DFT results

Calculations on Nb(Zr) in C15 ZrCo2 in Fd-3m, No. 227 (with 25% niobium) with DFT (PBEsol) yield a density of states N(E) averaged over approximately EF ± 0.4 eV of 1.297 states/eV per atom. With DFT (PBEsol), we obtain for Ge substituting for Al (next to 9 Al and 3 Cu) in Cu4Al3 in R-3m (8.33% Ge) a density of states N(E) averaged over approximately EF ± 0.4 eV of 0.313 states/eV per atom. Calculations on N(O) (site 6 of 8) in monoclinic tungsten titanium molybdenum oxide (W2TiMoO8) in Cm, No. 8 (with 4.17% nitrogen) with rev-vdW-DF2 yield a density of states N(E) averaged over approximately EF ± 0.4 eV of 0.243 states/eV per atom. With MS2, we obtain for orthorhombic intermetallic Ga2Al3 in Immm, No. 71 a density of states N(E) averaged over approximately EF ± 0.4 eV of 0.393 states/eV per atom. Calculations on NbWO4 in P-421m with WC yield a density of states N(E) averaged over approximately EF ± 0.4 eV of 0.383 states/eV per atom. Calculations on rhombohedral lithium gallium telluride (LiGaTe2) in R3m, No. 160 with DFT (PBE) (remark: doubtful) yield a density of states N(E) averaged over approximately EF ± 0.4 eV of 0.089 states/eV per atom. With DFT (PBEsol), we obtain for a neutral Si interstitial in Pd2Si in I4/mmm (under +1.5% of biaxial strain in the (001) plane, 24-atom cell) a density of states N(E) averaged over approximately EF ± 0.4 eV of 0.467 states/eV per atom. With r2SCAN+rVV10, we obtain for Al(Co) in delafossite PdCoO2 (1/7 substitution) a density of states N(E) averaged over approximately EF ± 0.4 eV of 0.163 states/eV per atom. With DFT (PBEsol), we obtain for Sb(Sn) in trigonal tin germanide (SnGe3) in P3m1, No. 156 (with 25% antimony) (remark: doubtful) a density of states N(E) averaged over approximately EF ± 0.4 eV of 0.231 states/eV per atom. Calculations on LiBi in P4/mmm with rev-vdW-DF2 yield a density of states N(E) averaged over approximately EF ± 0.4 eV of 0.331 states/eV per atom. With DFT-LDA, we obtain for orthorhombic palladium nickel silicide (PdNi2Si6) in Fmmm, No. 69 a density of states N(E) averaged over approximately EF ± 0.4 eV of 0.307 states/eV per atom. Calculations on tetragonal intermetallic MnNiAl2 in P4/mmm, No. 123 with r2SCAN+rVV10 yield a density of states N(E) averaged over approximately EF ± 0.4 eV of 0.543 states/eV per atom, a spin polarization near the Fermi level of -9.69 % and a max. atomic spin moment ms of 2.692 μ_B.